Computed values

With GGA-PBE, we obtain for GeHfO3 in Pm-3m, no. 221 an incompressibility of 168 GPa.
With GLLB-SC, we obtain for ZrHfCaSrO6 in F-43m, no. 216 (at 12 GPa) a calculated minimum vertical band gap of 6.761 eV.